crystal; case; functional; remark; initial-state Zn 1s core-level binding energy shift relative to the Zn average in the defect-free film [eV]; Zn 1s binding energy shift in the initial-state approximation, relative to the same atom without the defect [eV]
amorphous oxide with a metal composition of In:Ga:Zn = 3:1:2; "Zn atom (bonded to 6 O; 3.58 Å from the defect) at an O vacancy (charge 0; the missing O was bonded to 1 In and 2 Zn; nearest metals Zn at 1.7 Å, Zn at 1.8 Å, In at 1.8 Å, In at 3.2 Å and Ga at 3.5 Å)"; r2SCAN; "not checked against measurements; a learned potential made the glass; with the core hole its sign may differ"; -0.32; 0.01
amorphous In-Zn mixed oxide with a molar In-to-Zn ratio of 1:1; "Zn atom (bonded to 4 O; 3.71 Å from the defect) at an O vacancy holding one H (charge +1; as H on metal; the missing O was bonded to 1 In and 2 Zn; nearest metals Zn at 1.8 Å, Zn at 1.9 Å, In at 2.4 Å, In at 3.4 Å and Zn at 3.5 Å)"; r2SCAN; "not checked against measurements; a learned potential made the glass; without the cell's charged background, about 0.2 eV higher per unit of positive charge; with the core hole its sign may differ"; -0.14; -0.09
amorphous In-Zn oxide (In:Zn = 1:5); "Zn atom (bonded to 4 O; 3.80 Å from the defect) at an O vacancy holding two H (charge 0; as two H on metals; the missing O was bonded to 4 Zn; nearest metals Zn at 1.7 Å, Zn at 2.0 Å, Zn at 2.1 Å, Zn at 2.6 Å and In at 3.1 Å)"; r2SCAN; "not checked against measurements; a learned potential made the glass; with the core hole its sign may differ"; 0.55; -0.01
reduced-density amorphous InGaZnO₄ (ρ = 5.24 g cm⁻³); "Zn atom (bonded to 4 O; 3.84 Å from the defect) at an O vacancy (charge +2; the missing O was bonded to 1 In, 1 Ga and 1 Zn; nearest metals Ga at 2.4 Å, In at 2.5 Å, Zn at 2.6 Å, Ga at 2.8 Å and Zn at 3.3 Å)"; r2SCAN; "not checked against measurements; a learned potential made the glass; without the cell's charged background, about 0.2 eV higher per unit of positive charge; with the core hole its sign may differ"; 0.37; 0.15